Calculated properties

Rb2KYCl6 [P21/c] by r2SCAN+rVV10 -> electron effective mass along b 5.5 m_0, conduction-band effective mass at 10° from the normal to the (001) plane 6.4 m_0, effective electron mass at 10° to the a direction 17 m_0
SrIn5 [P6/mmm] by r2SCAN -> imaginary part of the dielectric constant due to interband transitions at 0.5 eV 100, imaginary part of the dielectric constant due to interband transitions at 0.75 eV 90, imaginary part of the dielectric constant due to interband transitions at 1 eV 68, imaginary part of the dielectric constant due to interband transitions at 1.25 eV 56, imaginary part of the dielectric constant due to interband transitions at 1.5 eV 44, imaginary part of the dielectric constant due to interband transitions at 2 eV 19
Am6ZrO12 [R-3] by r2SCAN -> number of electrons in occupied 2p states per O atom 4.7, occupied O 2p band centre relative to E_F -3.92 eV
YSc2Ga9 [P4/mmm] by r2SCAN -> average Y Bader charge 1.45 e, average Sc Bader charge 1.41 e, average Ga Bader charge -0.47 e